amorphous SiO2 with 1.4 × 10¹⁴ free OH groups/cm², etch step (*O)SiF3 + HF(g) + NH3(g) → *OH + NH3(g) + SiF4(g) (HF breaking the last Si-O back bond, with NH3 as the proton's relay; once the site has reacted with 2 HF), Si center with bond distances of 1.56, 1.57 and 1.58 Å to F and 1.59 Å to O before reaction, 1.59 Å bond cleaved, 1.45 nm² simulation cell by RPBE//r²SCAN+rVV10 (remark: r2SCAN+rVV10 missed its lab check on barriers; a barrierless path may exist; a higher saddle may lie on the way; one patch of a glass that a learned potential made; one site of one small amorphous model; the saddle covers only a later part of the step; the surface is metastable, as it has a lower form) => activation energy E_a with respect to the adsorbed reactant state 0.24 eV, ΔE‡ measured from the separated reactants -0.15 eV, overall E_a (max. rise from any state to a later one, incl. desorption) 0.24 eV